## monoclinic ZrO2 (P21/c), interstitial Pd, in the growth that favours it most, with chemical potentials relative to the elements of 0 eV for Pd
r²SCAN with HSE06 band edges results
remark: a lower state may be missing; not checked against measurements
defect formation energy of the +2 charge state for EF at the valence band edge: -2.12 eV
defect formation energy of the +1 charge state for EF at the valence band edge: 0.92 eV
defect formation energy of the 0 charge state for EF at the valence band edge: 3.90 eV
defect formation enthalpy with the Fermi energy at midgap: 3.09 eV

## ZB indium(III) phosphide, oxygen-for-phosphorus substitution, charge -1, no free-carrier scattering, 1e20 defects/cm³
HSE06 (partly with r²SCAN force constants) + T-matrix and Boltzmann transport results
remark: the same calculation in r2SCAN missed its lab check on dopants that give free carriers; the defect's scattering is probably a little low; from a small supercell, whose images affect the defect strongly
300 K lattice thermal conductivity with phonon MFPs boundary-limited to 20 nm: 3.75 W/mK
300 K lattice thermal conductivity with phonon MFPs boundary-limited to 100 nm: 8.47 W/mK
300 K lattice thermal conductivity with phonon MFPs boundary-limited to 1000 nm: 18.0 W/mK

## gas-phase reaction Si(iPr)4 → SiH(iPr)3 + propene
CCSD(T)//PBE0-D3(BJ) results
remark: not checked against measurements
reaction enthalpy change, ΔH_rxn (298 K): 102.2 kJ/mol

## the gas-phase dissociative electron attachment e⁻ + HCNH → NH⁻ + CH, parent molecule: iminomethyl radical
ωB97M-V//ωB97X-D3(BJ) results
remark: not checked against measurements
reaction threshold energy from thermochemistry at 0 K: 6.67 eV

## rhombohedral yttrium oxide fluoride, arsenic-for-fluorine substitution
DD-RSH-CAM results
remark: the host's gap may be too wide
E(2+/4+) - E_VBM: 4.04 eV
E_CBM - E(2+/4+): 4.48 eV
E(0/2+) - E_VBM: 4.57 eV
E_CBM - E(0/2+): 3.95 eV
acceptor ionization energy (1-/0): 5.22 eV
E_CBM - E(1-/0): 3.31 eV

## Ir-for-Mo substitution in a freestanding 2H-phase MoSe2 monolayer
DFT-HSE06 results
remark: a hybrid suits the metal reservoir poorly; a lower bound, as the guest's own compounds aren't counted; not checked against measurements
energy of formation when neutral, molybdenum-rich, taking iridium from its fcc crystal: 3.23 eV
energy of formation when neutral, selenium-rich, taking iridium from its fcc crystal: 0.92 eV

## Y,Ce-codoped polar orthorhombic (Pca2_1) HfO2 with Y on 12.5% and Ce on 6.25% of the cation sites and compensating vacancies on 3.12% of the O sites, stress-free, one quasi-random Hf26Y4Ce2O62 cell
r²SCAN+rVV10 results
remark: the polar phase is strongly distorted
mean atomic charge of Y from Bader analysis: 2.25 e
mean atomic charge of Hf from Bader analysis: 2.73 e
mean atomic charge of Ce from Bader analysis: 2.40 e
mean atomic charge of O from Bader analysis: -1.37 e

## reactant complex of the gas-phase reaction Mo(cyclo[CH2CHCHCHCHCHCH])(CO)2 + SiH3OH → MoH(cyclo[CH2CHCHCHCHCHCH])(OSiH3)(CO)2, singlet; second reactant: a molecular model of a lone silanol, in its smallest model; surface modeled: silica
ωB97X-D3(BJ) results
Mayer bond order of the extra carbon–silicon bond connecting the two reactant fragments: 0.12
Hirshfeld partial charge summed over the first reactant's atoms: 0.21 e

## interstitial H near the Si2N2O/Si(001) interface, 4.5 Å into the amorphous Si2N2O from interface 2, bonded to 1 N at charge +1, bonded to 2 Si at charge -1
DFT-HSE06 results
remark: one site in one model
net spin polarization N↑ − N↓ in charge state -1: 0.00 μ_B
length of the shortest bond formed by the H atom, with Si, charge state -1: 1.698 Å
IAO charge on the hydrogen atom (q = -1): -0.28 e

## bcc Mo Σ11 (113)[1-10] symmetric tilt grain boundary containing Si, one solute atom per 0.99 nm²
RPBE results
remark: only its sign in r2SCAN was checked against measurements
Rice-Wang strengthening energy per solute atom (positive = strengthening, negative = embrittling), solute in its most stable site on either fracture surface: -0.25 eV

## the reaction SiH3F* → SiH2F* + H* on Si-terminated CoSi2(111)
optB88-vdW//rev-vdW-DF2 results
remark: the same calculation in rev-vdW-DF2 missed its lab check
activation energy from the adsorbed reactant: 0.55 eV
apparent activation energy relative to the gas-phase reactant: 0.25 eV

## gas-phase dissociation LaMe2(OH) → LaMe2 + OH
ωB97M-V//ωB97X-D3(BJ) results
remark: not checked against measurements
bond dissociation energy (BDE) at 0 K: 5.40 eV